DFT results

* TiI4 adsorbed on α-cristobalite SiO2(101) with 4.9 single silanols per nm², coverage 0.61 per nm², intact: RPBE-D3//r²SCAN+rVV10 (remark: the same calculation in r2SCAN+rVV10 missed its lab check) Ead (negative values indicate attraction to the surface) -0.57 eV
* adsorbed C6H6 on Mo(110): RPBE//rev-vdW-DF2 (remark: the same calculation in rev-vdW-DF2 missed its lab check) adsorption energy, with more negative values meaning stronger binding -0.94 eV, formation energy referenced to gas-phase CH4 and H2 6.06 eV
* CH2 adsorbed on monolayer MoS2 (freestanding), coverage 0.72 per nm², intact: rev-vdW-DF2//r²SCAN+rVV10 (remark: not checked against measurements) Ead (negative values indicate attraction to the surface) -2.06 eV
* NO on mono-F-terminated Si(100)-(2×1), both dimer atoms carrying one F each, coverage 0.85 per nm², intact: rev-vdW-DF2//r²SCAN+rVV10 (remark: not checked against measurements; at best metastable, as a reacted form is lower in r2SCAN+rVV10) Ead (negative values indicate attraction to the surface) -0.26 eV
* Hf(NMe2)4 adsorbed on aminated monoclinic HfO2(001), with 3.8 bridging NH2 and 3.8 bridging OH per nm², coverage 0.95 per nm², intact: ωB97M-V//r²SCAN+rVV10 (remark: not checked against measurements; the surface is metastable, as it has a lower form; at best metastable, as a reacted form is lower in r2SCAN+rVV10) Ead (negative values indicate attraction to the surface) -1.86 eV
* Hf(OMe)4 adsorbed on hydroxylated α-Al2O3(0001), with 15.3 bridging OH per nm², coverage 0.73 per nm², intact: rev-vdW-DF2//r²SCAN+rVV10 (remark: not checked against measurements; counts from the monomer, though the vapour can be largely dimers) Ead (negative values indicate attraction to the surface) -1.57 eV
* Mo(NMe2)4 adsorbed on bare α-MoO3(010), coverage 0.77 per nm², intact: RPBE-D3//r²SCAN+rVV10 (remark: not checked against measurements; electrons probably enter the slab's conduction band, so it's sensitive to the cell and method) Ead (negative values indicate attraction to the surface) -2.37 eV
* MgCp2 adsorbed on β-Si3N4(0001) with 6.0 OH and 6.0 NH per nm², coverage 0.67 per nm², intact: r²SCAN+rVV10 (remark: not checked against measurements; the surface is metastable, as it has a lower form) Ead (negative values indicate attraction to the surface) -0.62 eV
* BCl3 adsorbed on OH-terminated 4H-SiC(0001), with one OH on each top Si atom, coverage 1.02 per nm², intact: rev-vdW-DF2//r²SCAN+rVV10 (remark: not checked against measurements; an idealized termination) Ead (negative values indicate attraction to the surface) -0.31 eV
* SiF2 on a (2×2)-O overlayer at hcp hollows on Ru(0001), θ_O = 1/4 ML, coverage 0.99 per nm², intact: rev-vdW-DF2 (remark: not checked against measurements; a bond of the surface opens) Ead (negative values indicate attraction to the surface) -2.74 eV
* SiH2(NMe2)2 adsorbed on hydroxylated anatase TiO2(001), with 4.7 terminal OH per nm², coverage 0.78 per nm², intact: HSE06-D3//r²SCAN+rVV10 (remark: not checked against measurements; the real surface's reconstruction is left out) Ead (negative values indicate attraction to the surface) -1.50 eV
* RuCp2 adsorbed on bare AlN(10-10), coverage 1.08 per nm², intact: ωB97M-V//r²SCAN+rVV10 (remark: not checked against measurements; partly dissociated, with a bond stretched by over 18%) Ead (negative values indicate attraction to the surface) -1.41 eV